First-principles data

| crystal | system | functional | remark | result |
|---|---|---|---|---|
| phosphorus(010)/AgCd₂GaS₄(100) | - | r2SCAN+rVV10 | - | W_sep 0.26 J m-2; shortest nearest-neighbor distance across the interface 3.00 Å; interface dipole -0.29 eV |
| bilayer CrGeTe₃ | - | r2SCAN+rVV10 | this method failed a lab check: work of separation | work of separation W_sep 0.282 J m-2 |
| WSSe monolayer (S side down) supported on titanium ditelluride | - | r2SCAN+rVV10 with HSE06 band edges | this method failed a lab check: a barrier's change between two contacts, against spectra | Schottky barrier to the conduction band 0.959 eV; Schottky barrier to the valence band 0.971 eV |
| rubidium hexachlorotellurate (100)/strontium peroxide (001) | - | r2SCAN+rVV10 with HSE06 band edges | - | VBO (Rb₂TeCl₆ relative to SrO₂) 0.00 eV; CBO (Rb₂TeCl₆ relative to SrO₂) -1.63 eV |
| Se incorporated on the As sublattice at the Al₀.₂₅Ga₀.₇₅As-on-GaAs(001) interface | 1.56×10¹⁴ per cm² | HSE06 hybrid DFT | - | energy change on moving the impurity from the main interface site to the As site in the bulk of GaAs 0.04 eV; energy at the As site in the second atomic layer of GaAs relative to the main interface site 0.04 eV; E(As site, 1st atomic layer of Al₀.₂₅Ga₀.₇₅As) − E(main interface site) 0.00 eV; energy change on moving the impurity from the main interface site to the As site in the bulk of Al₀.₂₅Ga₀.₇₅As -0.01 eV |
| Ir3Sc on amorphous SiO2 | - | r2SCAN meta-GGA | a learned potential made the glass | effective work function of the metal on the dielectric 3.745 eV; workfunction of the detached gate metal 3.286 eV |
| film of vanadium(110) on calcium oxide (110) | - | r2SCAN+rVV10 with HSE06 band edges | - | Schottky barrier to the conduction band 1.28 eV |
| LaTe on SiGe(110) | - | r2SCAN with HSE06 band edges | this method failed its lab check | Schottky barrier to the conduction band 0.68 eV; Schottky barrier to the valence band 0.35 eV |